Simulation summary

the elementary step CH2CH* → C2H2* + H* on the Si-terminated (210) surface of HfSi (cell with b < c < a) was studied in harmonic transition-state theory on rev-vdW-DF2 (remark: this method missed its lab check on barriers), where its lg(k_fwd/s⁻¹) at 200 °C equals 3.6, its lg(k_fwd/s⁻¹) at 300 °C equals 5.3, its lg(k_fwd/s⁻¹) at 400 °C equals 6.4 and its log10 of the backward rate constant in site⁻¹ s⁻¹ at 300 °C and unit coverages equals 6.8.
Within r²SCAN, Hf on In's site next to Zn on In's site in bixbyite In2O3 (space group Ia-3) (charge 0, on the In site with 6 O at 2.13 to 2.23 Å and the In site with 6 O at 2.18 Å, atom: Zn with 6 O at 2.11 to 2.34 Å, part of the defect) is found to have a net Bader charge on Zn in the ground state of 1.36 e.
Within r2SCAN+rVV10, the reaction O-H* + SiH3(NiPr2) → O-SiH3* + HNiPr2 (first ligand exchange) on chlorinated α-Al2O3(0001), with 5.1 terminal Cl and 5.1 bridging OH per nm² (1.37 nm² cell) (remark: not checked against measurements) is found to have an adsorption energy prior to reaction, negative for binding of -0.33 eV, a ΔE_rxn from the separated reactants to the separated products of 0.44 eV and a reaction energy at the most stable site found, from separated reactants to separated products of 0.24 eV.
B on C's site next to B on C's site in C (space group Fd-3m) (charge -1, spin 1/2, about D3d symmetry, nucleus: B with 3 C at 1.56 Å and 1 B at 1.77 Å, part of the defect and with the most spin, mean of 2 alike) was studied in PBEsol on HSE06 geometries, where its a_iso(¹¹B) equals 21.2 MHz, its ¹¹B anisotropic hyperfine constant b (A∥ = a + 2b) equals 25.7 MHz, its ¹¹B nuclear quadrupole coupling eQV_zz/h equals 1.68 MHz and its site spin magnetisation (Voronoi-cell integration) equals 0.269 electrons.
Within RPBE//r2SCAN+rVV10, the etch step ClF3(g) → ClF2 (on 3 La) + F (on 3 La), with the surface's La-O, La-O, La-O and O-O formed, and La-O parted (ClF3 breaking its Cl-F bond) on hexagonal La2O3(0001) surface, bare (1.20 nm² cell) (remark: not checked against measurements; other bonds change too) is found to have a ΔE (separated reactants → product) of -3.10 eV.
Within rev-vdW-DF2, O3 adsorbed on Ir(111) precovered with 2.9 PF3 per nm² (1.03 nm² cell) (remark: a stray imaginary mode, so a lower structure may lie near; an adsorbed state may be short-lived; it may split as it lands) is found to have a smallest bond length between O of the adsorbate and Ir of the surface of 2.00 Å and a r_max(O–O), adsorbate-internal bonds of 1.47 Å.
Within PBE0-D3(BJ) on r2SCAN+rVV10 geometries, the reaction W-O + H2O → W-OH + H-O of one molecule with one W-O bond in amorphous WO3 (mean over 3 typical bonds) (remark: the same calculation in r2SCAN+rVV10 missed its lab check on reaction energies; a learned potential made the glass; its cells are open ones, with large voids; the search is unsure in glasses with a metal; at some sites the attacked bond doesn't fully break) is found to have an energy of reaction from the separated gas molecule and glass, negative when energetically favored of 0.08 eV.
Within ωB97M-V/SMD//B3LYP-D4, the first transition state in the aqueous cleavage of the Sc-N bond of ScCl2(H2O)-NHSc(OH)2(H2O) (a cluster model of ScN) by HF (3 further explicit waters, etchant at 1 mol/L, a path on which the metal first binds the new group; at this point: Sc-F forms) is found to have a Sc–N(leaving group) Wiberg bond index of 0.46, an IAO-derived charge of the scandium center of 1.17 e, an IAO charge q(N) of the leaving atom of -1.00 e and a Sc-F Wiberg bond order (forming bond) of 0.09.
Within G0W0@ωB97X-D3(BJ)//ωB97X-D3(BJ), gaseous BH3(OH2) (name: aquatrihydridoboron) (remark: not checked against measurements) is found to have a BE of occupied level 6 (levels counted from the highest, degeneracies grouped) of 21.2 eV and a BE of occupied level 7 (levels counted from the highest, degeneracies grouped) of 34.9 eV.
Within RPBE on rescaled rev-vdW-DF2 geometries, hydrogen outdiffusion at the palladium (111) surface (the most weakly bound atom of an adsorbed layer of 15.1 H atoms/nm² (9 per cell), with the others left on the surface, from its most stable site 2.15 to 4.3 Å deep to that up to 2.15 Å deep) (remark: not checked against measurements) is found to have an overall classical barrier height (ZPE excluded) of 0.12 eV.
Within HISS, a S–vacancy defect pair (S_O–V_O) in monoclinic gallium oxide (on the O site with 3 Ga neighbours at a mean 1.91 Å and the O site with 4 Ga neighbours at a mean 2.01 Å, net spin 0 μB at charge +2 and 1 μB at charge +1, in a metastable form at charge +1) (remark: one charge is never the lowest (negative U); this method missed its lab check) is found to have an ε(2+/+) − Ev of 4.89 eV and an Ec − ε(2+/+) of 0.50 eV.
an adsorbed B monomer on clean W2N(001) in the tetragonal β-Mo2N-type phase was studied in rev-vdW-DF2 (remark: the adatom is metastable, as it's lower once it enters or rearranges the surface; the surface is metastable, as it has a lower form), where its adatom–W bond length (shortest) at the most stable site equals 2.17 Å, its height above the topmost atom of the clean surface at the most stable adsorption site equals 0.44 Å, its QTAIM (Bader) charge at the minimum-energy site equals -0.84 e and its absolute value of the Hirshfeld-projected spin moment on the adatom, most stable site equals 0.00 μB.
anatase TiO2 co-doped with 1 Pb and 2 Ta on Ti sites per 16 formula units (lowest arrangement found, stress-free, space group P1, the ideal anatase cell's axes a ≤ b) was studied in PBEsol on r2SCAN+rVV10 geometries (remark: this method missed its lab check), where its optical dielectric constant along the a axis equals 6.29, its high-frequency relative permittivity ε∞ in the b direction equals 6.37 and its optical permittivity ε∞ along c equals 5.76.
Within optB86b-vdW on r2SCAN geometries, La diffusion via vacancies in cubic TiC (titanium carbide) (space group Fm-3m) (on Ti's site, paired with a vacancy of Ti) (remark: the same calculation in r2SCAN missed its lab check; a lower path may be missing) is found to have an activation energy of diffusion at a fixed vacancy concentration of 1.70 eV.
A B–Be defect pair (B_C–Be_Si) in 4H-silicon carbide (4H polytype, charge 0, spin 1/2, on the hexagonal site of Si and the quasi-cubic site of C, about Cs symmetry, nucleus: Si with 4 C at 1.86 to 1.90 Å, 3.68 Å from the atom with the most spin, mean of 2 alike) was studied in PBEsol on HSE06 geometries (remark: this charge is never the stable one; probably depends on the cell's size; the isotropic part lacks core polarization), where its Fermi-contact hyperfine coupling a for silicon-29 equals 5.42 MHz and its anisotropic part b of the silicon-29 hyperfine interaction (where A∥ = a + 2b) equals -0.54 MHz.
initially clean GaAs(110) after adsorption of 22.2 F atoms per nm² (1.35 nm² cell) was studied in r2SCAN+rVV10 (remark: a rebuilt layer, which a real surface needn't reach), where its ⟨q_Bader⟩ before modification, lifted surface Ga bonded to 5 added F equals 0.73 e, its mean Bader charge of lifted surface Ga bonded to 5 F from the added atoms, after modification equals 2.06 e, its initial mean length of the Ga–As back bonds that survive modification, for surface Ga that ends up lifted and bonded to 5 added F equals 2.453 Å and its average length of the intact Ga–As back bonds after surface modification (lifted surface Ga bonded to 5 added F) equals 2.476 Å.